formula & system & method & remark & result \\
\hline
amorphous phase of In-Ga-Zn-O with 4:2:3 cation stoichiometry & O atom (bonded to 1 In, 1 Ga and 1 Zn; to 2 In and 1 Ga without the defect; 3.21 Å from the defect) at interstitial H (charge -1; as a hydroxyl; nearest metals Zn at 2.4 Å, In at 2.7 Å, In at 2.8 Å, In at 2.8 Å and Ga at 3.4 Å) & LAK on r2SCAN geometries & such values missed their lab check; a learned potential made the glass; it may ionize in a larger cell; metals trap two of the electrons, and in HSE06 such forms are almost never as stable as charge +1; includes a lasting rearrangement of the glass; the sign means little, as η is near 1 & ¹⁷O NMR quadrupolar coupling parameter C_Q -3.69 MHz \\
amorphous phase of In-Ga-Zn-O with 2:1:3 cation stoichiometry & O atom (bonded to 2 In, 1 Ga and 1 Zn; 3.15 Å from the defect) at an O vacancy (charge +2; the missing O was bonded to 1 In, 1 Ga and 2 Zn; nearest metals Zn at 2.2 Å, Ga at 2.3 Å, Zn at 2.4 Å, In at 2.6 Å and Zn at 3.4 Å) & LAK on r2SCAN geometries & such values missed their lab check; a learned potential made the glass & ¹⁷O NMR quadrupolar coupling parameter C_Q 2.67 MHz \\
amorphous phase of In-Ga-Zn-O with 1:4:1 cation stoichiometry & O atom (bonded to 2 In and 1 Ga; 2.57 Å from the defect) at an O vacancy (charge 0; the missing O was bonded to 1 In and 2 Ga; nearest metals In at 1.2 Å, Ga at 1.6 Å, Ga at 3.2 Å, Ga at 3.3 Å and Ga at 3.4 Å) & HSE06 on r2SCAN geometries & such values missed their lab check; a learned potential made the glass; includes a lasting rearrangement of the glass & ¹⁷O NMR quadrupolar coupling parameter C_Q 5.57 MHz \\
amorphous phase of In-Ga-Zn-O with 2:1:2 cation stoichiometry & O atom (bonded to 2 In and 2 Zn at 1.99 to 2.19 Å), defect-free quenched configuration #6 & r2SCAN & such values missed their lab check; a learned potential made the glass & ¹⁷O NMR quadrupolar coupling parameter C_Q 1.64 MHz; EFG asymmetry parameter η 0.56 \\
amorphous In-Ga mixed oxide with a molar In-to-Ga ratio of 1:2 & O atom (bonded to 1 In and 2 Ga; 2.35 Å from the defect) at an O vacancy holding two H (charge 0; as two H on metals; the missing O was bonded to 1 In and 2 Ga; nearest metals Ga at 2.0 Å, Ga at 2.2 Å, In at 2.3 Å, Ga at 2.8 Å and Ga at 3.5 Å) & r2SCAN & such values missed their lab check; a learned potential made the glass; the sign means little, as η is near 1 & ¹⁷O NMR quadrupolar coupling parameter C_Q 4.89 MHz; EFG asymmetry parameter η 0.91 \\
amorphous Ga-Zn mixed oxide with a molar Ga-to-Zn ratio of 1:1 & O atom (bonded to 2 Ga and 1 Zn; to 2 Ga and 2 Zn without the defect; 3.25 Å from the defect) at an O vacancy (charge 0; the missing O was bonded to 4 Zn; nearest metals Zn at 1.8 Å, Zn at 1.8 Å, Zn at 1.9 Å, Zn at 3.0 Å and Ga at 3.3 Å) & LAK on r2SCAN geometries & such values missed their lab check; a learned potential made the glass & ¹⁷O NMR quadrupolar coupling parameter C_Q 3.12 MHz \\
amorphous Ga-Zn mixed oxide with a molar Ga-to-Zn ratio of 2:1 & O atom (bonded to 1 Ga and 3 Zn; 3.83 Å from the defect) at an O vacancy (charge 0; the missing O was bonded to 3 Ga; nearest metals Ga at 1.6 Å, Ga at 1.7 Å, Zn at 3.4 Å, Zn at 3.4 Å and Ga at 3.5 Å) & LAK on r2SCAN geometries & such values missed their lab check; a learned potential made the glass; includes a lasting rearrangement of the glass & ¹⁷O NMR quadrupolar coupling parameter C_Q 0.72 MHz \\
amorphous In-Zn mixed oxide with a molar In-to-Zn ratio of 2:1 & O atom (bonded to 4 In; 2.46 Å from the defect) at an O vacancy with one H 3.8 Å away (charge -1; as H on metal; the missing O was bonded to 3 In and 1 Zn; the metals nearest to the vacant site are Zn at 1.8 Å, In at 1.8 Å, In at 2.2 Å, Zn at 2.9 Å and In at 3.2 Å) & r2SCAN & such values missed their lab check; a learned potential made the glass; it may ionize in a larger cell; metals trap two of the electrons, and in HSE06 such forms are almost never as stable as charge +1 & ¹⁷O NMR quadrupolar coupling parameter C_Q 2.78 MHz; EFG asymmetry parameter η 0.48 \\
amorphous In-Zn oxide (In:Zn = 1:1) & O atom (bonded to 2 In and 1 Zn; 3.61 Å from the defect) at an O vacancy holding one H (charge -1; as H on metal; the missing O was bonded to 1 In and 2 Zn; nearest metals Zn at 1.7 Å, In at 1.9 Å, Zn at 2.0 Å, Zn at 3.1 Å and Zn at 3.4 Å) & r2SCAN & such values missed their lab check; a learned potential made the glass; it may ionize in a larger cell; metals trap two of the electrons, and in HSE06 such forms are almost never as stable as charge +1 & ¹⁷O NMR quadrupolar coupling parameter C_Q 3.66 MHz; EFG asymmetry parameter η 0.34 \\
amorphous In-Ga-Zn oxide (In:Ga:Zn = 3:1:2) & O atom (bonded to 1 In, 1 Ga and 2 Zn; 3.05 Å from the defect) at an O vacancy holding one H (charge +1; as H on metal; the missing O was bonded to 1 In and 2 Zn; nearest metals Zn at 1.9 Å, Zn at 2.0 Å, In at 2.1 Å, In at 3.3 Å and Ga at 3.4 Å) & r2SCAN & such values missed their lab check; a learned potential made the glass; the sign means little, as η is near 1 & ¹⁷O NMR quadrupolar coupling parameter C_Q 1.94 MHz; EFG asymmetry parameter η 0.97 \\
amorphous phase of In-Ga-Zn-O with 5:1:6 cation stoichiometry & O atom (bonded to 1 In and 3 Zn; 2.11 Å from the defect) at interstitial H (charge +1; as a hydroxyl; nearest metals Zn at 2.5 Å, Zn at 2.5 Å, Zn at 2.5 Å, Zn at 2.6 Å and Zn at 2.8 Å) & LAK on r2SCAN geometries & such values missed their lab check; a learned potential made the glass; includes a lasting rearrangement of the glass & ¹⁷O NMR quadrupolar coupling parameter C_Q -2.03 MHz \\
amorphous phase of In-Ga-Zn-O with 2:3:1 cation stoichiometry & O atom (bonded to 1 In and 2 Ga; 3.59 Å from the defect) at an O vacancy (charge +2; the missing O was bonded to 2 In, 1 Ga and 1 Zn; nearest metals In at 2.3 Å, Zn at 2.3 Å, In at 2.9 Å, Ga at 2.9 Å and Ga at 3.4 Å) & r2SCAN & such values missed their lab check; a learned potential made the glass & ¹⁷O NMR quadrupolar coupling parameter C_Q 6.02 MHz; EFG asymmetry parameter η 0.33 \\
amorphous Ga-Zn oxide (Ga:Zn = 5:1) & O atom (bonded to 3 Ga; 2.47 Å from the defect) at an O vacancy with two H 2.7 and 4.2 Å away (charge +2; as one H on metal and a hydroxyl; the missing O was bonded to 3 Ga; the metals nearest to the vacant site are Ga at 2.0 Å, Ga at 2.1 Å, Ga at 2.4 Å, Ga at 2.8 Å and Ga at 3.4 Å) & LAK on r2SCAN geometries & such values missed their lab check; a learned potential made the glass & ¹⁷O NMR quadrupolar coupling parameter C_Q 5.13 MHz \\
amorphous Ga2O3 & O atom (neighbours Ga at 1.84 Å (which has 4 O), Ga at 1.89 Å (5 O), Ga at 2.13 Å (5 O); 2.47 Å from the defect) at an O vacancy with one H 2.9 Å away (charge -1; as H on metal; the missing O was bonded to 3 Ga; the metals nearest to the vacant site are Ga at 1.3 Å, Ga at 1.6 Å, Ga at 2.6 Å, Ga at 3.5 Å and Ga at 3.5 Å) & HSE06 on r2SCAN geometries & such values missed their lab check; a learned potential made the glass; metals trap two of the electrons & ¹⁷O NMR quadrupolar coupling parameter C_Q -3.10 MHz; EFG asymmetry parameter η 0.85 \\
amorphous In-Zn mixed oxide with a molar In-to-Zn ratio of 1:2 & O atom (bonded to 3 In and 1 Zn; 2.34 Å from the defect) at interstitial H (charge -1; as H on metal; nearest metals Zn at 1.7 Å, Zn at 2.0 Å, In at 2.0 Å, In at 2.8 Å and Zn at 3.3 Å) & r2SCAN & such values missed their lab check; a learned potential made the glass; it may ionize in a larger cell; usually not the lowest form at this charge & ¹⁷O NMR quadrupolar coupling parameter C_Q 2.26 MHz; EFG asymmetry parameter η 0.77 \\
amorphous phase of In-Ga-Zn-O with 10:1:1 cation stoichiometry & O atom (bonded to 1 In, 1 Ga and 1 Zn; 3.98 Å from the defect) at an O vacancy (charge +2; the missing O was bonded to 3 In and 1 Zn; nearest metals In at 2.0 Å, Zn at 2.2 Å, In at 2.2 Å, In at 2.9 Å and Zn at 3.1 Å) & HSE06 on r2SCAN geometries & such values missed their lab check; a learned potential made the glass; includes a lasting rearrangement of the glass & ¹⁷O NMR quadrupolar coupling parameter C_Q 4.80 MHz \\